O-site Cl dopant in a-In$_{2}$O$_{3}$, average over sites | r²SCAN (remark: a learned potential made the glass; not checked against measurements; the sites that gave a value needn't be typical; some of the neutral vacancies are shallow in r2SCAN, and may ionise in a larger cell) | Fermi level, counted upwards from the conduction band minimum, at which the ion takes two electrons and parts into a neutral O vacancy and a distant ion (charge +1) 0.73 eV
a-In–Ga–Zn–O with cation ratio In:Ga:Zn = 1:1:2, Ga atom (bonded to 4 O; 3.58 Å from the defect) at interstitial H (charge -1; as H on metal; nearest metals Zn at 1.6 Å, Zn at 1.9 Å, Ga at 2.5 Å, Zn at 2.6 Å and Ga at 3.0 Å) | r²SCAN (remark: such values missed their lab check; a learned potential made the glass; usually not the lowest form at this charge) | ⁷¹Ga NMR quadrupolar coupling parameter C_Q -16.5 MHz | quadrupole asymmetry parameter η 0.87
gaseous SeMe(NiPr2), name: (diisopropylamido)(methyl)selenium | binary-encounter-Bethe (BEB) theory on Hartree-Fock orbitals with an ωB97M-V threshold (remark: not checked against measurements) | electron-impact TICS at 8 eV 0.0352 Å² | electron-impact TICS at 10 eV 0.780 Å² | electron-impact TICS at 12 eV 1.65 Å² | electron-impact TICS at 15 eV 3.80 Å² | electron-impact TICS at 20 eV 9.29 Å² | electron-impact TICS at 30 eV 17.4 Å²
reaction Ru(chd)(CO)3* → Ru(chd)(CO)2* + CO* on Ru(10-15) precovered with 5.9 NH per nm², 1.69 nm² cell, chd: 1,3-cyclohexadiene | harmonic transition-state theory on RPBE//rev-vdW-DF2 (remark: the layer rearranges into a higher form than its reference, and a lower one may exist; an adsorbed state may be short-lived; the search may have missed a lower arrangement of the layer; may be too fast, as any rise to the separated fragments isn't counted) | log10 of the forward rate constant in s⁻¹ at 200 °C 11.4 | log10 of the forward rate constant in s⁻¹ at 300 °C 11.7 | log10 of the forward rate constant in s⁻¹ at 400 °C 12.0
bare β-Ga2O3(010), ordered monolayer of the carboxylic acid C13H26O2 (R-COOH → RCOO* + H*, R = dodecyl, H* on a surface anion), 4.37 molecules per nm², 3 per cell | r2SCAN+rVV10 on rev-vdW-DF2 geometries (remark: this kind of calculation missed its lab check; such changes were mostly too negative) | vacuum level shift ΔE$_{vac}$ on coating, excluding band bending -1.71 eV
initially pristine α-Al$_{2}$O$_{3}$(0001) after substitution of 2 Cl for each of 2.9 O atoms per nm², simulation cell with a 1.37 nm² cross-section parallel to the surface | r2SCAN+rVV10 (remark: a rebuilt layer, which a real surface needn't reach) | initial mean bond distance to back-bonded O neighbors, intact bonds, for surface Al that takes up 1 added Cl 1.765 angstrom | average backbond length to O after the modification for surface Al bound to 1 of the added Cl (intact backbonds only) 1.798 angstrom
ferroelectric orthorhombic HfO$_{2}$, Mg$_{\mathrm{Hf}}$-Mg$_{\mathrm{Hf}}$, charge -1, spin 1/2, about C1 symmetry, nucleus: Hf with 7 O at 2.06 to 2.28 Å, 4.14 Å from the atom with the most spin | DD-PBE0 on HSE06 geometries (remark: this charge is never the stable one; the electron may be partly the host's own) | integrated spin magnetization in the atom's Voronoi volume 0.000 electrons
a-InGaZnO$_{4}$ (cooling rate 3 K/ps), O atom (bonded to 1 In, 1 Ga and 2 Zn at 1.85 to 2.25 Å), quenched sample no. 6, free of defects | LAK on r2SCAN geometries (remark: such values missed their lab check; a learned potential made the glass) | ¹⁷O quadrupolar coupling constant C_Q 2.36 MHz
Ge vacancy with added 3 H near the interface of pseudomorphic Si0.5Ge0.5 on Si(001), 3.5 Å from interface 1 on the Si$_{0.5}$Ge$_{0.5}$ side | HISS (remark: one site in one model; shallow levels aren't counted) | stable charge state q at E$_{F}$ = E$_{V}$ (Si$_{0.5}$Ge$_{0.5}$) 0.00 e | stable charge q at the Si$_{0.5}$Ge$_{0.5}$ conduction-band edge Fermi level position -1 e
tetragonal PbTiO3 in P4mm, interstitial Pt | r²SCAN | distance between Pt and its nearest neighbor O in the +2 charge state 2.01 angstrom
bilayer of GaSe-type GaInSe2 (Se-In-Ga-Se from the bottom) on GaSe-type GaInSe2 (Se-Ga-In-Se from the bottom) in AbbA BaaB stacking, atomic planes listed from the bottom, A/B/C for anions and a/b/c for cations | HSE06 on r2SCAN+rVV10 geometries (remark: not checked against measurements) | valence band edge E$_{v}$ relative to the upper vacuum level (at fractional position 0.18 along the line from Γ to K) -5.980 eV | VBM weight on layer 1 from the bottom 50 % | VBM weight on layer 2 from the bottom 50 % | conduction band minimum at Γ relative to the top vacuum level -4.042 eV | layer-resolved CBM weight (layer 1, numbered bottom to top) 50 % | layer-resolved CBM weight (layer 2, numbered bottom to top) 50 %
bare C54-TiSi2(001), Cl atom (bonded to Ti of the surface; one of 2 alike) of reacted MoCl5 (split into Cl3Mo (on Si and Ti) and 2 × Cl (on Ti)), coverage 0.64 per nm² | r2SCAN ΔSCF on r2SCAN+rVV10 geometries (remark: not checked against measurements; the thin slab distorts; the surface is metastable, as it has a lower form; may be in another magnetic state; other products may be lower) | Cl 2p3/2 binding energy shift relative to Cl bonded to H in gas-phase HCl (work function of the adsorbate-free surface added) -5.92 eV | Cl 2p3/2 BE shift, initial-state part (adsorbate-free surface WF added, reference: Cl bonded to H in gas-phase HCl) -1.73 eV | Cl 2p3/2 BE shift due to final-state effects, referenced to Cl bound to H in HCl vapor (WF of the adsorbate-free surface added to the BE) -4.19 eV